Computed values

optB88-vdW//rev-vdW-DF2 predicts that the overall ALD reaction RuO₄(g) + 4 HCHO(g) → Ru(s) + 4 CO₂(g) + 4 H₂(g) (remark: this method missed its lab check, putting depositions too far uphill) has an electronic energy change of the reaction, ΔE of -7.65 eV, a ΔG at 200 °C with each gas at 1 bar of -9.45 eV, a ΔG at 300 °C with each gas at 1 bar of -9.73 eV and a ΔG at 400 °C with each gas at 1 bar of -10.03 eV.